{"formula": "La4Ru2Zn3", "sg": "C2/m", "case": "99Ru Mössbauer spectrum", "xc": "r2SCAN", "ruthenium isomer shift referenced to metallic ruthenium [mm/s]": -0.16, "ruthenium nuclear quadrupole coupling e²Qq [mm/s]": 1.29, "main component V_zz of the EFG tensor at Ru [×10²¹ V/m²]": 16.7, "Ru-site field-gradient asymmetry parameter": 0.58}
{"formula": "tetragonal SrRuPdSn₂", "sg": "P4/nmm, tetragonal", "case": "Mössbauer hyperfine parameters of 99Ru", "xc": "r2SCAN", "ruthenium isomer shift referenced to metallic ruthenium [mm/s]": -0.60, "ruthenium nuclear quadrupole coupling e²Qq [mm/s]": 0.42, "main component V_zz of the EFG tensor at Ru [×10²¹ V/m²]": 5.47, "Ru-site field-gradient asymmetry parameter": 0.00}
{"formula": "Sc2RuAg", "sg": "Fm-3m", "case": "99Ru Mössbauer spectrum", "xc": "r2SCAN", "ruthenium isomer shift referenced to metallic ruthenium [mm/s]": 0.06, "ruthenium nuclear quadrupole coupling e²Qq [mm/s]": 0.00}
{"formula": "YRu2IrC", "sg": "P4/mmm", "case": "99Ru Mössbauer spectrum", "xc": "r2SCAN", "ruthenium isomer shift referenced to metallic ruthenium [mm/s]": -0.42, "ruthenium nuclear quadrupole coupling e²Qq [mm/s]": 0.21, "main component V_zz of the EFG tensor at Ru [×10²¹ V/m²]": 2.70, "Ru-site field-gradient asymmetry parameter": 0.44}
{"formula": "hexagonal SRO", "sg": "P6₃/mmc, hexagonal", "case": "Mössbauer hyperfine parameters of 99Ru", "xc": "r2SCAN", "ruthenium isomer shift referenced to metallic ruthenium [mm/s]": -0.24, "ruthenium nuclear quadrupole coupling e²Qq [mm/s]": 0.59, "main component V_zz of the EFG tensor at Ru [×10²¹ V/m²]": 7.57, "Ru-site field-gradient asymmetry parameter": 0.00}
{"formula": "hexagonal GdRu₃B₂", "sg": "P6/mmm, hexagonal", "case": "Mössbauer hyperfine parameters of 99Ru", "xc": "r2SCAN", "ruthenium isomer shift referenced to metallic ruthenium [mm/s]": -0.17, "ruthenium nuclear quadrupole coupling e²Qq [mm/s]": 0.49, "main component V_zz of the EFG tensor at Ru [×10²¹ V/m²]": 6.38, "Ru-site field-gradient asymmetry parameter": 0.97}
{"formula": "rhombohedral La₆RuIr₂Pt", "sg": "R3, rhombohedral", "case": "Mössbauer hyperfine parameters of 99Ru", "xc": "r2SCAN", "ruthenium isomer shift referenced to metallic ruthenium [mm/s]": 0.19, "ruthenium nuclear quadrupole coupling e²Qq [mm/s]": -0.35, "main component V_zz of the EFG tensor at Ru [×10²¹ V/m²]": -4.54, "Ru-site field-gradient asymmetry parameter": 0.00}
{"formula": "monoclinic LiSrRu₂O₈", "sg": "C2/m, monoclinic", "case": "Mössbauer hyperfine parameters of 99Ru", "xc": "r2SCAN", "ruthenium isomer shift referenced to metallic ruthenium [mm/s]": 0.61, "ruthenium nuclear quadrupole coupling e²Qq [mm/s]": -0.22, "main component V_zz of the EFG tensor at Ru [×10²¹ V/m²]": -2.90, "Ru-site field-gradient asymmetry parameter": 0.38}
{"formula": "monoclinic CoRuO₄", "sg": "P2₁/c, monoclinic", "case": "Mössbauer hyperfine parameters of 99Ru", "xc": "r2SCAN", "ruthenium isomer shift referenced to metallic ruthenium [mm/s]": 0.05, "ruthenium nuclear quadrupole coupling e²Qq [mm/s]": -0.41, "main component V_zz of the EFG tensor at Ru [×10²¹ V/m²]": -5.35, "Ru-site field-gradient asymmetry parameter": 0.29}
{"formula": "TiTa14Ru", "sg": "Cmmm", "case": "99Ru Mössbauer spectrum", "xc": "r2SCAN", "ruthenium isomer shift referenced to metallic ruthenium [mm/s]": 0.04, "ruthenium nuclear quadrupole coupling e²Qq [mm/s]": 0.07, "main component V_zz of the EFG tensor at Ru [×10²¹ V/m²]": 0.86, "Ru-site field-gradient asymmetry parameter": 0.54}
{"formula": "trigonal AcNiRuO₆", "sg": "P312, trigonal", "case": "Mössbauer hyperfine parameters of 99Ru", "xc": "r2SCAN", "ruthenium isomer shift referenced to metallic ruthenium [mm/s]": 0.09, "ruthenium nuclear quadrupole coupling e²Qq [mm/s]": 0.33, "main component V_zz of the EFG tensor at Ru [×10²¹ V/m²]": 4.32, "Ru-site field-gradient asymmetry parameter": 0.00}
{"formula": "hexagonal YRuB", "sg": "P-6m2, hexagonal", "case": "Mössbauer hyperfine parameters of 99Ru", "xc": "r2SCAN", "ruthenium isomer shift referenced to metallic ruthenium [mm/s]": 0.23, "ruthenium nuclear quadrupole coupling e²Qq [mm/s]": -0.10, "main component V_zz of the EFG tensor at Ru [×10²¹ V/m²]": -1.26, "Ru-site field-gradient asymmetry parameter": 0.00}
{"formula": "trigonal CaZrRuO₆", "sg": "P-31c, trigonal", "case": "Mössbauer hyperfine parameters of 99Ru", "xc": "r2SCAN", "ruthenium isomer shift referenced to metallic ruthenium [mm/s]": 0.27, "ruthenium nuclear quadrupole coupling e²Qq [mm/s]": 0.27, "main component V_zz of the EFG tensor at Ru [×10²¹ V/m²]": 3.52, "Ru-site field-gradient asymmetry parameter": 0.00}
{"formula": "LaNiRuSi2", "sg": "I-4m2", "case": "99Ru Mössbauer spectrum", "xc": "r2SCAN", "ruthenium isomer shift referenced to metallic ruthenium [mm/s]": -0.24, "ruthenium nuclear quadrupole coupling e²Qq [mm/s]": -0.43, "main component V_zz of the EFG tensor at Ru [×10²¹ V/m²]": -5.55, "Ru-site field-gradient asymmetry parameter": 0.00}
{"formula": "orthorhombic ZrTaRu", "sg": "Cmcm, orthorhombic", "case": "Mössbauer hyperfine parameters of 99Ru", "xc": "r2SCAN", "ruthenium isomer shift referenced to metallic ruthenium [mm/s]": -0.02, "ruthenium nuclear quadrupole coupling e²Qq [mm/s]": -0.15, "main component V_zz of the EFG tensor at Ru [×10²¹ V/m²]": -1.94, "Ru-site field-gradient asymmetry parameter": 0.82}
{"formula": "ThRuIn", "sg": "C2/m", "case": "99Ru Mössbauer spectrum", "xc": "r2SCAN", "ruthenium isomer shift referenced to metallic ruthenium [mm/s]": -0.25, "ruthenium nuclear quadrupole coupling e²Qq [mm/s]": 1.54, "main component V_zz of the EFG tensor at Ru [×10²¹ V/m²]": 19.9, "Ru-site field-gradient asymmetry parameter": 0.56}
{"formula": "monoclinic LaYRu", "sg": "P2₁/c, monoclinic", "case": "Mössbauer hyperfine parameters of 99Ru", "xc": "r2SCAN", "ruthenium isomer shift referenced to metallic ruthenium [mm/s]": 0.27, "ruthenium nuclear quadrupole coupling e²Qq [mm/s]": -0.29, "main component V_zz of the EFG tensor at Ru [×10²¹ V/m²]": -3.74, "Ru-site field-gradient asymmetry parameter": 0.67}
{"formula": "orthorhombic WFeRuIr", "sg": "Pmmm, orthorhombic", "case": "Mössbauer hyperfine parameters of 99Ru", "xc": "r2SCAN", "ruthenium isomer shift referenced to metallic ruthenium [mm/s]": -0.05, "ruthenium nuclear quadrupole coupling e²Qq [mm/s]": 0.35, "main component V_zz of the EFG tensor at Ru [×10²¹ V/m²]": 4.50, "Ru-site field-gradient asymmetry parameter": 0.24}
{"formula": "monoclinic Y₄RuBi", "sg": "C2/c, monoclinic", "case": "Mössbauer hyperfine parameters of 99Ru", "xc": "r2SCAN", "ruthenium isomer shift referenced to metallic ruthenium [mm/s]": 0.15, "ruthenium nuclear quadrupole coupling e²Qq [mm/s]": -0.73, "main component V_zz of the EFG tensor at Ru [×10²¹ V/m²]": -9.37, "Ru-site field-gradient asymmetry parameter": 0.14}
{"formula": "rhombohedral Mg₂RuZn₃", "sg": "R-3m, rhombohedral", "case": "Mössbauer hyperfine parameters of 99Ru", "xc": "r2SCAN", "ruthenium isomer shift referenced to metallic ruthenium [mm/s]": -0.43, "ruthenium nuclear quadrupole coupling e²Qq [mm/s]": -0.34, "main component V_zz of the EFG tensor at Ru [×10²¹ V/m²]": -4.39, "Ru-site field-gradient asymmetry parameter": 0.00}
{"formula": "NiRuIr2", "sg": "Pmmm", "case": "99Ru Mössbauer spectrum", "xc": "r2SCAN", "ruthenium isomer shift referenced to metallic ruthenium [mm/s]": -0.09, "ruthenium nuclear quadrupole coupling e²Qq [mm/s]": -0.04, "main component V_zz of the EFG tensor at Ru [×10²¹ V/m²]": -0.53, "Ru-site field-gradient asymmetry parameter": 0.21}
{"formula": "La3Ru4Ge4", "sg": "I-43m", "case": "99Ru Mössbauer spectrum", "xc": "r2SCAN", "ruthenium isomer shift referenced to metallic ruthenium [mm/s]": -0.35, "ruthenium nuclear quadrupole coupling e²Qq [mm/s]": -0.16, "main component V_zz of the EFG tensor at Ru [×10²¹ V/m²]": -2.04, "Ru-site field-gradient asymmetry parameter": 0.00}
{"formula": "orthorhombic RuTa₂O₇F", "sg": "Cmmm, orthorhombic", "case": "Mössbauer hyperfine parameters of 99Ru", "xc": "r2SCAN", "ruthenium isomer shift referenced to metallic ruthenium [mm/s]": 0.06, "ruthenium nuclear quadrupole coupling e²Qq [mm/s]": 0.78, "main component V_zz of the EFG tensor at Ru [×10²¹ V/m²]": 10.0, "Ru-site field-gradient asymmetry parameter": 0.95}
{"formula": "tetragonal MnFeRu₂", "sg": "P4/mmm, tetragonal", "case": "Mössbauer hyperfine parameters of 99Ru", "xc": "r2SCAN", "ruthenium isomer shift referenced to metallic ruthenium [mm/s]": -0.13, "ruthenium nuclear quadrupole coupling e²Qq [mm/s]": 0.08}
{"formula": "CeRu2Al10", "sg": "Cmcm", "case": "99Ru Mössbauer spectrum", "xc": "r2SCAN", "ruthenium isomer shift referenced to metallic ruthenium [mm/s]": -0.33, "ruthenium nuclear quadrupole coupling e²Qq [mm/s]": 0.18}
{"formula": "cubic RuRh₃", "sg": "Pm-3m, cubic", "case": "Mössbauer hyperfine parameters of 99Ru", "xc": "r2SCAN", "ruthenium isomer shift referenced to metallic ruthenium [mm/s]": -0.10, "ruthenium nuclear quadrupole coupling e²Qq [mm/s]": 0.00}
{"formula": "tetragonal Y₂RuRh", "sg": "P4/mmm, tetragonal", "case": "Mössbauer hyperfine parameters of 99Ru", "xc": "r2SCAN", "ruthenium isomer shift referenced to metallic ruthenium [mm/s]": -0.22, "ruthenium nuclear quadrupole coupling e²Qq [mm/s]": -0.16, "main component V_zz of the EFG tensor at Ru [×10²¹ V/m²]": -2.04, "Ru-site field-gradient asymmetry parameter": 0.00}
{"formula": "tetragonal WCoRu₂", "sg": "P4/mmm, tetragonal", "case": "Mössbauer hyperfine parameters of 99Ru", "xc": "r2SCAN", "ruthenium isomer shift referenced to metallic ruthenium [mm/s]": 0.06}
{"formula": "hexagonal Sc₃Ru₃AlGe₂", "sg": "P-62m, hexagonal", "case": "Mössbauer hyperfine parameters of 99Ru", "xc": "r2SCAN", "ruthenium isomer shift referenced to metallic ruthenium [mm/s]": -0.33, "ruthenium nuclear quadrupole coupling e²Qq [mm/s]": 0.47, "main component V_zz of the EFG tensor at Ru [×10²¹ V/m²]": 6.01, "Ru-site field-gradient asymmetry parameter": 0.06}
{"formula": "orthorhombic La₂MgRu", "sg": "Cmcm, orthorhombic", "case": "Mössbauer hyperfine parameters of 99Ru", "xc": "r2SCAN+rVV10", "ruthenium isomer shift referenced to metallic ruthenium [mm/s]": 0.36, "ruthenium nuclear quadrupole coupling e²Qq [mm/s]": -0.95, "main component V_zz of the EFG tensor at Ru [×10²¹ V/m²]": -12.3, "Ru-site field-gradient asymmetry parameter": 0.01}
{"formula": "orthorhombic Ba₂RuO₃", "sg": "Immm, orthorhombic", "case": "Mössbauer hyperfine parameters of 99Ru", "xc": "r2SCAN", "ruthenium isomer shift referenced to metallic ruthenium [mm/s]": -0.33, "ruthenium nuclear quadrupole coupling e²Qq [mm/s]": 0.90, "main component V_zz of the EFG tensor at Ru [×10²¹ V/m²]": 11.7, "Ru-site field-gradient asymmetry parameter": 0.25}
{"formula": "tetragonal La₂RuPt₃Al₄", "sg": "P-4m2, tetragonal", "case": "Mössbauer hyperfine parameters of 99Ru", "xc": "r2SCAN", "ruthenium isomer shift referenced to metallic ruthenium [mm/s]": -0.31, "ruthenium nuclear quadrupole coupling e²Qq [mm/s]": 0.60, "main component V_zz of the EFG tensor at Ru [×10²¹ V/m²]": 7.73, "Ru-site field-gradient asymmetry parameter": 0.00}